| Compound | Space group | Case | Method | Remark | Result |
|---|---|---|---|---|---|
| a Si dangling bond (backed by three O) near the interface of nitrided SiO2 on Si0.75Ge0.25(110) strained to Si | - | 6.1 Å into the amorphous SiO2 from interface 1, total charge +1, reaction: Si-H + H on an anion → bare Si + H2 | HISS | one path at one site in one model; the same calculation in HSE06 missed its lab check | Ea,fwd 0.63 eV; reverse activation energy 0.20 eV; EFS − EIS 0.43 eV |
| hydroxylated m-HfO2(001) (7.6 bridging OH nm⁻²) | - | reaction O-H* + Zr(NMe2)4 → O-Zr(NMe2)3* + HNMe2 (first ligand exchange), 1.06 nm² cell | HSE06-D3(BJ)//r²SCAN+rVV10 | not checked against measurements | E(separated products) − E(separated reactants) -2.56 eV; reaction energy ΔE at the best site sampled, with reactants and products at infinite separation -3.03 eV; reaction energy from isolated reactants to adsorbed products (before desorption) -3.05 eV; energy required to desorb the gaseous product 0.49 eV |
| interstitial O near the interface of amorphous HfO2 on amorphous InGa3Zn2O8 | - | 2.5 Å into the amorphous HfO2 from interface 1, bonded to 2 Hf + 1 O at charge +2, bonded to 3 Hf + 1 Zn at charge -2 | HSE06 | one site in one model; includes a wider rearrangement of the stack; the defect moves or rebonds away from this site; this method missed its lab check | defect level (0/-2) above EV of a-InGa3Zn2O8 2.43 eV; (0/-2) charge transition level below the CBM of amorphous InGa3Zn2O8 0.43 eV; defect level (0/-2) above EV of a-HfO2 1.89 eV; (0/-2) charge transition level below the CBM of amorphous HfO2 3.67 eV |
| GaF3 + SnCl4 → GaClF2 + SnCl3F (gas-phase ligand exchange) | - | - | ωB97X-D3(BJ) | - | ΔSr(T = 298 K, P = 1 bar) 22.2 J/(mol K); zero-point vibrational energy contribution to the heat of reaction 0.0 kJ/mol |
| reaction Cu(P(CH3)3)(Cp)* → Cu(Cp)* + P(CH3)3* on Al-terminated θ-CuAl2(001) precovered with 16.4 H per nm² | - | 1.83 nm² cell | harmonic transition-state theory on rev-vdW-DF2 | this method missed its lab check on clean surfaces' barriers; the surface itself rearranges; the layer rearranges into a higher form than its reference, and a lower one may exist; may include a further rebuilding of the surface; may be too fast, as any rise to the separated fragments isn't counted | log10 of the forward rate constant in s⁻¹ at 200 °C 8.3; log10 of the forward rate constant in s⁻¹ at 300 °C 9.1; log10 of the forward rate constant in s⁻¹ at 400 °C 9.6; log10 of the reactive sticking probability at 300 °C, assuming no blocking by the layer -2.8 |
| the reaction CH3N* → CH3* + N* on Ni/Si-terminated NiSi(010) (axes b < a < c) | - | - | r²SCAN+rVV10//rev-vdW-DF2 | not checked against measurements | surface reaction energy ΔE, each adsorbate in its own cell -0.58 eV |
| ordered Hf0.5Zr0.5O2 | #7 | (O_i + W_Hf) complex, polar orthorhombic phase, Hf and Zr in alternate (001) planes, charge +1, spin 1/2, about C1 symmetry, nucleus: Hf with 7 O at 2.02 to 2.25 Å, 3.14 Å from the atom with the most spin | HSE06 | hardly checked against measurements for such a metal; this charge is never the stable one; the isotropic part lacks core polarization | isotropic hyperfine coupling constant of ¹⁷⁷Hf -3.39 MHz; axial part (A∥ − A_iso)/2 of the ¹⁷⁷Hf hyperfine tensor -0.14 MHz |
| HfO2-covered Si(001) | - | O atom (bonded to 3 Hf at 2.01 to 2.25 Å; 0.4 Å from the defect's centre; 5.1 Å into the amorphous HfO2 from the interface) at an O vacancy (charge +2; 5.3 Å into the amorphous HfO2 from the interface) in a stack | PBEsol ΔSCF on HSE06 geometries | atoms' shifts narrowly missed their lab check; one small model of the interface; includes a wider rearrangement of the stack; atoms move off their sites; the defect has rebonded away from its first site | final-state contribution to the O 1s core-level shift relative to the same atom without the defect -0.02 eV |